{"formula": "tetragonal In₅Pt₂Zr", "sg": "I4/mmm", "xc": "r2SCAN", "remark": "doubtful: it includes the strain energy of another functional's geometry", "ΔHf [eV/atom]": -0.43}
{"formula": "hexagonal In₃PdIrZr₃", "sg": "P6̄", "xc": "r2SCAN", "ΔHf [eV/atom]": -0.69}